DFT results

Calculations on As1 Ge1 P1 Sn1 in Cm, #8 with PBE (remark: doubtful: it includes the strain energy of another functional's geometry) yield a formation energy of 0.04 eV/atom.
Calculations on Cd3 S2 Se1 Te1 Zn1 in Pm, #6 (1 + 1 superlattice) with r²SCAN (remark: doubtful: it includes the strain energy of another functional's geometry) yield a formation energy of -0.74 eV/atom.
With PBEsol, we obtain for Ge1 K2 Sb2 Sn1 in P3m1, #156 (2 + 2 superlattice) a bulk modulus of 25 GPa.
Calculations on vacancy-ordered double perovskite Cs2SnCl6 in Fm-3m with PBEsol yield an electron effective mass of 0.55 m_e.